HSE06 gives interstitial H near the monoclinic HfO₂(001)/amorphous SiO₂ interface (1.6 Å deep in the amorphous SiO₂ measured from interface #1, number of bonds: 1 to O for charge +1 e, 1 to Si for charge -1 e) (remark: one site in one model; a metastable level; includes a wider rearrangement of the stack; the H stays a proton, with its electrons on the stack's own atoms; this method missed its lab check; includes rebonding) an ε_opt(0→+1) above the m-HfO₂ VBM of 1.19 eV, a structural relaxation energy after vertical charging, q = 0 to q = +1 of 4.29 eV and a ΔQ (+1/0) of 8.1 amu^½ Å.